## 2×1 reconstruction of Si(100) with one H at each end of every dimer, ordered monolayer of the alkene C9H10 (Si-H* + R-CH=CH2 → Si-CH2CH2R*, R = benzyl), 3.38 molecules per square nanometre, with 2 in the computational cell
rev-vdW-DF2 results
remark: this kind of calculation missed its lab check; such tilts were far too large
mean tilt angle θ of the tails relative to the surface normal: 54 °

## Si-centred dangling bond with mixed Si₂Ge back-bonding in HfO₂/SiO₂/Si₀.₅Ge₀.₅(001) strained to Si, 0.5 Å into the Si0.5Ge0.5 from interface 1, the upper (001) face of Si0.5Ge0.5 against SiO2, total charge 0, reaction: Si• + H2 → Si-H + H
r2SCAN+rVV10 results
remark: one path at one site in one model; the bonds that change differ from those named; the same calculation in HSE06 missed its lab check
asymptotic reaction energy (separated reactants to separated products): 1.18 eV

## β-gallium(III) oxide, N(O)–Va(O), on O bonded to 3 Ga at 1.91 Å on average and O bonded to 4 Ga at 2.01 Å on average, magnetization 1 μB per cell at charge 0 and 0 μB per cell at charge -1, not the lowest-energy form at charge -1
HISS results
remark: one charge is never the lowest (negative U); the host also self-traps holes; such barriers missed their lab check, and real ones can be far lower
hole capture barrier from Marcus theory (initial charge state -1): 1.44 eV

## V_O near the a-Y₂O₃/a-SiO₂ interface, at a depth of 5.6 Å in amorphous SiO₂ from interface 1, 2-fold coordinated by Si
hybrid DFT (HSE06) results
remark: one site in one model; a metastable level; includes a wider rearrangement of the stack; this method missed its lab check
(+1/0) charge transition level above the VBM of amorphous Y₂O₃: 0.65 eV
energy from the +1/0 transition level up to the amorphous Y₂O₃ CBM: 4.50 eV
(+1/0) charge transition level above the VBM of amorphous SiO₂: 2.08 eV
energy from the +1/0 transition level up to the amorphous SiO₂ CBM: 5.39 eV

## OsAl in Pm-3m, free-standing 0.99 nm diameter [110] nanowire, 24 atoms per repeat, as Al12Os12
DFT (r2SCAN) results
remark: not checked against measurements; partly reconstructed from the ideal cut
formation energy per atom relative to the parent bulk crystal at 0 K: 0.932 eV per atom
energy relative to bulk, normalised to the nominal surface area (T = 0 K): 2.73 J/m2

## gas-phase ion-pair formation e⁻ + FeCpMe(CO)2 → FeCpMe(CO)⁻ + CO⁺ + e⁻
B2GP-PLYP-D3(BJ)//ωB97X-D3(BJ) results
remark: not checked against measurements; the double hybrid and the other functionals disagree; spin-contaminated
Eth (thermochemical, 0 K): 15.57 eV

## lanthanum-doped tetragonal HfO₂ (space group P42/nmc) with La on 6.25% of its cation sites and compensating vacancies on 1.56% of its O sites, epitaxially strained to the (111) plane of the polar phase at +3% biaxial strain, in its own lowest-energy orientation, single Hf₃₀La₂O₆₃ SQS
DFT (PBEsol) results
remark: not checked against measurements; the tetragonal cell is distorted, and is tetragonal only on average
one third of the trace of the optical dielectric tensor: 5.02

## amorphous SiO₂ (OSiMe3: 2.1 nm⁻², OH: 2.1 nm⁻²), N atom (in C5H9N2, which has no bond to the surface; bonded to 3 C; one of 2 alike) of reacted 1,3-dimethylimidazol-2-ylidene (turned into C5H9N2 (with H from the slab, with no bond to the surface)), adsorbate coverage of 0.69 per nm²
PBEsol ΔSCF on r2SCAN+rVV10 geometries results
remark: its lab check passed, but had no case like this; one small patch, and a learned potential made the glass; the surface is metastable, as it has a lower form; other products may be lower
N 1s core-level binding energy (CLBE, from the surface's pre-adsorption vacuum level, aligned to one measured peak): 407.14 eV

## 4H-silicon carbide, Rhᵢ center, 4H polytype, q = 0, S = 1/2, ~C1
DD-PBE0 on HSE06 geometries results
combined contribution of all carbon atoms to the net spin magnetisation: 0.62 electrons
combined contribution of all rhodium atoms to the net spin magnetisation: 0.25 electrons
combined contribution of all silicon atoms to the net spin magnetisation: 0.13 electrons

## Si–O bond scission of Si(CH₃)₂–O by aqueous HF in cyclic Si(CH₃)₂O(SiH₂O)₃ (cluster model for a low-dielectric-constant organosilicate), extra explicit waters: 3, etchant: 1 M, mechanism: associative
LC-ωPBE-D3(BJ)/SMD//B3LYP-D4 results
remark: this method missed its lab check
effective activation Gibbs energy at 25 °C (maximum rise above the lowest preceding minimum, reactants included): 99.2 kJ mol⁻¹
log10 of the Eyring rate constant per bond (s⁻¹) at 25 °C and 1 M etchant: -4.6

## otherwise H-covered Ge(001)-2×1, reaction GeCl4(g) → GeCl3* + Cl* (dissociative adsorption; GeCl3 goes to the Sn atom and Cl to the Ge atom) at neighbouring atoms of two dimers in one row (bare Ge and bare Sn), 2.56 nm² cell
RPBE//r2SCAN+rVV10 results
remark: not checked against measurements
E_ads before reaction (negative = bound): 0.41 eV
energy change on going from the separated reactants to the product: -1.33 eV

## GaN(101̄0) with one OH adsorbed at each top-layer Ga site and one H at each top-layer N site, surface Ga atom (bonded to 3 N, and to Cl of the adsorbate; 1.7 Å below the adsorbate-free surface's top heavy atom) beside reacted SiMe3Cl (split into C3H10OSi (with OH from the slab, with no bond to the surface) and Cl (on Ga)), adsorbate coverage of 1.01 per nm²
PBEsol ΔSCF on r2SCAN+rVV10 geometries results
remark: its lab check passed, but had no case like this; other products may be lower
EB(Ga 2p3/2) − EB(substrate Ga 2p3/2): 0.46 eV

## zinc orthostannate in P4₁22, tetragonal, B(O) center, Wyckoff site 8d, coordinated by 2 Zn and 2 Sn at an average distance of 2.11 Å
DFT (r2SCAN) results
Bader charge on B for defect charge state q = +5: 2.40 e
Bader charge on B for defect charge state q = +3: 2.40 e

## amorphous Ga-Zn-O with Ga:Zn = 1:5, O atom (bonded to 4 Zn; 1.68 Å from the defect) at interstitial H (charge +1; as a hydroxyl; nearest metals Zn at 2.3 Å, Zn at 2.4 Å, Zn at 2.4 Å, Ga at 2.6 Å and Zn at 3.1 Å)
LAK on r2SCAN geometries results
remark: such values missed their lab check; a learned potential made the glass; includes a lasting rearrangement of the glass
nuclear quadrupole coupling constant C_Q of ¹⁷O: 3.11 MHz

## gaseous RuBr2, name: ruthenium dibromide
G0W0@ωB97X-D3(BJ)//ωB97X-D3(BJ) results
remark: not checked against measurements
ionization energy of occupied level 7, counted from the highest, degenerate levels grouped: 11.6 eV
ionization energy of occupied level 8, counted from the highest, degenerate levels grouped: 11.9 eV
ionization energy of occupied level 9, counted from the highest, degenerate levels grouped: 12.7 eV
ionization energy of occupied level 10, counted from the highest, degenerate levels grouped: 13.0 eV
ionization energy of occupied level 11, counted from the highest, degenerate levels grouped: 13.5 eV
ionization energy of occupied level 12, counted from the highest, degenerate levels grouped: 14.3 eV

## Ga3AlP4 in P-43m, Sn on P's site, an ordered alloy
DD-RSH-CAM results
shortest Sn–Ga separation, defect charge +1: 2.58 Å
Δr(Sn) from the lattice site, q = +1: 0.06 Å
shortest Sn–Ga separation, defect charge 0: 2.55 Å
Δr(Sn) from the lattice site, q = 0: 0.09 Å
shortest Sn–Ga separation, defect charge -1: 2.52 Å
Δr(Sn) from the lattice site, q = -1: 0.02 Å

## zircon (ZrSiO₄), Hᵢ–Hᵢ, charge +1, spin 1/2, about C1 symmetry, nucleus: Zr with 8 O at 2.16 to 2.49 Å, with the most spin
r2SCAN on HSE06 geometries results
remark: hardly checked against measurements for such a metal; this charge is never the stable one; much of the isotropic part may be the PAW potential's error; the isotropic part is numerically unsure by about 3 MHz; the orbital term is left out, and may be large; the isotropic part lacks core polarization; in a test radical the isotropic part was over 25% off the all-electron value
⁹¹Zr isotropic hyperfine coupling constant: 167 MHz

## fourth transition state in the aqueous cleavage of the Si-N bond of SiF3-NHSiF3 (a cluster model of silicon nitride) by water, 3 further explicit waters, in pure water, associative path; at this point: Si-N breaks
ωB97M-V/SMD//B3LYP-D4 results
bond order (Wiberg) of the Si–N linkage to the departing fragment: 0.22
IAO-derived charge of the silicon center: 2.06 e
leaving N atom charge (IAO): -1.03 e

## SiO₂ on the (001) surface of relaxed Si₀.₂₅Ge₀.₇₅, Ge atom (bonded to 2 Si at 2.42 to 2.48 Å and 1 Ge at 2.51 Å; 0.0 Å from the defect's centre; 0.9 Å into the Si0.25Ge0.75 from the interface) at a Ge dangling bond (backed by two Si and one Ge) (charge -1; 0.9 Å into the Si0.25Ge0.75 from the interface) in a stack
r2SCAN ΔSCF on HSE06 geometries results
remark: atoms' shifts narrowly missed their lab check; one small model of the interface; the alloy is an ordered stand-in
Ge 2p chemical shift relative to the same atom in the absence of the defect: -1.27 eV

## reaction Ir(EtCp)(CO)2* + O* → Ir(cyclo[C(CHCH3)CHCHCHCH])(CO)2* + OH* on Ir(111) precovered with 7.4 O per nm², A = 1.61 nm²
RPBE//rev-vdW-DF2 results
ETS − EIS, with the reactants adsorbed separately as the initial state: 1.50 eV

## an N vacancy near the interface of HfO2 on GaN(0001), 3.5 Å into the GaN from interface 2, the N face, (000-1), of GaN against HfO2, at a site bonded to 4 Ga
TASK results
remark: one site in one model; the same calculation in HSE06 missed its lab check
disproportionation energy U_eff for 2 D^q → D^(q+1) + D^(q−1), q = +2: -0.19 eV
disproportionation energy U_eff for 2 D^q → D^(q+1) + D^(q−1), q = +1: 2.62 eV
disproportionation energy U_eff for 2 D^q → D^(q+1) + D^(q−1), q = 0: -0.22 eV

## hydroxylated α-Al2O3(0001), with 15.3 bridging OH per nm², band of the wag of CH2 bonded to two C (one mode per cell) at the reacting site after the step O-H* + Si(nPr)Cl3 → O-Si(nPr)Cl2* + HCl, 1.4 nm² cell
r2SCAN+rVV10 results
remark: the product may have lower forms
share of the assigned vibration in the band: 62 %

## post-reactive complex for TiF₄ + In(CH₃)₃ → Ti(CH₃)F₃ + In(CH₃)₂F (ligand exchange, gas phase), multiplicity: singlet
ωB97M-V//ωB97X-D3(BJ) results
remark: not checked against measurements
enthalpy relative to the separated reactants at 298 K: -63.7 kJ mol⁻¹

## hydroxylated (1̄11) face of monoclinic-phase HfO₂ bearing 2.3 terminal and 2.3 bridging OH groups per square nanometer, C atom (in C2H6ClSi; bonded to 3 H and Si; one of 2 alike) of reacted SiMe2Cl2 (split into C2H6ClSi (on Hf and O) and Cl (on Hf)), adsorbate coverage of 0.76 per nm²
HSE06 ΔSCF on r2SCAN+rVV10 geometries results
remark: not checked against measurements; other products may be lower
core-level C 1s binding-energy shift (relative to C bonded to 3 H and Si in gaseous SiMe2Cl2): -1.34 eV